Formula, System, Functional, Remark, Segregation energy relative to a substitutional site in bulk NiAl (negative = favorable segregation) [eV]
Ta_Al substitution at the CSL Σ9 (221)[11̄0] symmetric tilt boundary in NiAl (CsCl structure), "replacing Al at the most open boundary site, coverage of one solute atom per 0.74 nm²", r2SCAN, not checked against measurements, -0.28